Simulation summary

crystal, system, theory, remark, "log10 of the rate of crossing the barrier in s⁻¹ (from the gas at 1 Torr, per free site, 100 °C)", "log10 of the rate of crossing the barrier in s⁻¹ (from the gas at 1 Torr, per free site, 200 °C)", "log10 of the rate of crossing the barrier in s⁻¹ (from the gas at 1 Torr, per free site, 300 °C)", "log10 of the rate of crossing the barrier in s⁻¹ (from the gas at 1 Torr, per free site, 400 °C)", "log10 of the rate constant of crossing the barrier in s⁻¹ (from the start of the path, 100 °C)", "log10 of the rate constant of crossing the barrier in s⁻¹ (from the start of the path, 200 °C)"
β-Si3N4(0001) with 6.0 NH2 and 6.0 NH per nm², "reaction N-Si(SiCl3)Cl2* + NH2 → N-Si(SiCl3)Cl(NH2)* + Cl (ligand's substitution by a radical; following N-H* + Si2Cl6 → N-Si(SiCl3)Cl2* + HCl; the grafted Si is bonded to one NH of the surface; SiCl3 = trichlorosilyl), 1.50 nm² cell", transition-state theory on HSE06-D3(BJ)//r²SCAN+rVV10, not checked against measurements; a barrierless path may exist, -2.6, -1.6, -1.0, -0.5, 4.9, 6.3